DFT results

Q: What does the RPA on formation and cohesion (on r2SCAN's orbitals) give for AlPt4Zr (I4/mmm) (remark: from hcp Zr)?
A: The formation energy by the RPA is -1.09 eV per atom.

Task: estimate the the RPA on formation and cohesion (on r2SCAN's orbitals) result for ScNiGa (Pnma).
Answer: formation energy by the RPA -0.67 eV per atom and cohesive energy by the RPA 4.31 eV per atom